DFT results

N on O's site near the interface of monoclinic HfO2(001) on amorphous SiO2 (0.5 Å into the monoclinic HfO2 from interface 2, at a site bonded to 2 Hf + 1 Si) was studied in HISS (remark: one site in one model; a metastable level in HSE06; involves a charge at which the stack's own anions bond to each other; the same calculation in HSE06 missed its lab check), where its ε(+2/0) − E_VBM (monoclinic HfO₂) equals 1.46 eV.